Calculated properties

When La substituting for Gd (site 2 of 3) in monoclinic Gd2O3 [C2/m] (1 in 12) is calculated with r2SCAN meta-GGA, the net spin moment of the cell is 77 μB and the largest spin moment on one atom is 6.755 μB.
When the P$_\text{Sn}$ defect (next to 2 Si and 2 Sn) in orthorhombic Sn$_{3}$Ge$_{8}$Si [Pmm2, #25] (sublattice concentration 1/12) is calculated with PET-OMAD-S (machine-learned potential), the substitution energy is -0.08 eV.
When tetragonal Al$_{4}$P$_{2}$BiAs [I$\bar{4}$, #82] is calculated with PET-MAD-S 1.6 (machine-learned potential), the transverse speed of sound in a polycrystal is 3.103 km/s and the elastic Debye temperature is 357.6 K.
We ran r2SCAN meta-GGA on orthorhombic LaCo$_{2}$Zn$_{5}$(010) surface [Immm, #71] (d$_{slab}$ = 3.6 Å) and found that its work function is 3.94 eV.
When orthorhombic Mn$_{3}$WFe$_{2}$B$_{4}$ [Amm2, #38] is calculated with r2SCAN meta-GGA, the density of states within about 0.4 eV of the Fermi level is 0.419 states/eV per atom, the spin polarisation near the Fermi level is 18.48 % and the largest spin moment on one atom is 2.668 μB.
We ran r2SCAN meta-GGA on rhombohedral Ti$_{7}$Sn$_{4}$ [R$\bar{3}$m, #166] and found that its lattice constant a is 5.701 Å, its lattice constant c is 22.20 Å, its density is 6.456 g/cm³, its mean distance to the nearest neighbour is 2.786 Å and its shortest distance between two atoms is 2.698 Å.
When the neutral B$_\text{Fe}$ defect (14-fold site) in orthorhombic Fe$_{12}$B$_{5}$Si [Immm, #71] (simulation box of 36 atoms) is calculated with DFT (PBEsol), the density of states within about 0.4 eV of the Fermi level is 1.014 states/eV per atom, the spin polarisation near the Fermi level is -1.71 %, the net spin moment of the cell is 5.9 μB and the largest spin moment on one atom is 0.924 μB.
When rhombohedral Ca$_{4}$Zn$_{2}$Al(10$\bar{1}$1) surface [R$\bar{3}$m, #166] (d$_{slab}$ = 8.7 Å) is calculated with DFT (PBEsol), the work function is 2.58 eV.
We ran DFT (PBEsol) on hexagonal La$_{3}$Rh$_{2}$In$_{3}$ [P$\bar{6}$2m, #189] and found that its formation energy is -0.62 eV per atom.
We ran HSE06 hybrid DFT on the neutral Vac$_\text{Sb}$ defect in hexagonal Y$_{5}$Sb$_{3}$ [P6$_{3}$/mcm, #193] (simulation box of 32 atoms) and found that its density of states within about 0.4 eV of the Fermi level is 0.694 states/eV per atom.
When CsAlTe2 [C2/c] is calculated with DFT (PBEsol), the hole mass (harmonic mean over directions) is 0.767 m_e, the shear modulus (Hill average) is 5.88 GPa, the Young's modulus (Hill average) is 15.10 GPa, the Poisson's ratio (Hill average) is 0.284, the longitudinal speed of sound in a polycrystal is 2.118 km/s and the transverse speed of sound in a polycrystal is 1.163 km/s.
We ran r2SCAN meta-GGA on the neutral Vac$_\text{Sb}$ defect in orthorhombic Ga$_{2}$Al$_{3}$P$_{3}$Sb$_{2}$ [Imm2, #44] (simulation box of 30 atoms) and found that its mean outward shift of the defect site's first shell of neighbours is -0.296 Å and its largest shift of a host atom is 0.602 Å.
When the Pd$_\text{Ga}$ defect in wurtzite gallium monoarsenide [P6$_{3}$mc, #186] (sublattice concentration 1/18) is calculated with SevenNet-l3i5 (machine-learned potential), the substitution energy is 1.11 eV.
We ran DFT-LDA on the Nb$_\text{W}$ defect in rhombohedral ordered ZrW$_{0.5}$Mo$_{1.5}$ [R$\bar{3}$m, #166] (sublattice concentration 1/4) (remark: doubtful: it includes the strain energy of another functional's geometry) and found that its substitution energy is 0.15 eV.
We ran GAM on monoclinic In$_{8}$Sn$_{3}$(100) surface [C2/m, #12] (d$_{slab}$ = 5.1 Å) (remark: doubtful: it includes the strain energy of another functional's geometry) and found that its surface energy is 0.39 J/m².
When rhombohedral CoSnF$_{6}$ [R$\bar{3}$, #148] is calculated with r²SCAN+rVV10, the largest spin moment on one atom is 2.708 μB.